- Na₂CaP₂S₆·8H₂O in C2/c, #15: r²SCAN+rVV10 elastic stiffness C44 15.1 GPa, elastic stiffness C55 18.3 GPa, elastic stiffness C66 9.4 GPa, elastic stiffness C15 -7.2 GPa, elastic stiffness C25 1.3 GPa, elastic stiffness C35 7.3 GPa
- C12H10Cu3N36O2 in P-1: r²SCAN+rVV10 elastic stiffness C44 32.5 GPa, elastic stiffness C55 17.8 GPa, elastic stiffness C66 10.1 GPa, elastic stiffness C14 -0.3 GPa, elastic stiffness C15 2.3 GPa, elastic stiffness C16 -2.5 GPa
- C₁₁H₁₁N₅O₄ in P-1, #2: r²SCAN+rVV10 elastic stiffness C24 -1.8 GPa, elastic stiffness C25 0.4 GPa, elastic stiffness C26 14.7 GPa, elastic stiffness C34 2.9 GPa, elastic stiffness C35 9.6 GPa, elastic stiffness C36 1.7 GPa
- V₃CuO₈ in P-1, #2: DFT-r2SCAN elastic stiffness C11 154 GPa, elastic stiffness C12 69.7 GPa, elastic stiffness C13 43.1 GPa, elastic stiffness C22 178 GPa, elastic stiffness C23 40.2 GPa, elastic stiffness C33 94.5 GPa